Calculated properties

| formula | symmetry | functional | shear modulus [GPa] | Young's modulus [GPa] | Poisson ratio | density [g/cm³] | hydrostatic bulk modulus [GPa] | universal anisotropy index |
|---|---|---|---|---|---|---|---|---|
| ZnFe<sub>6</sub>P<sub>4</sub> | Amm2, orthorhombic | DFT-r2SCAN | 72.2 | 181 | 0.25 | 6.71 | 119 | 0.30 |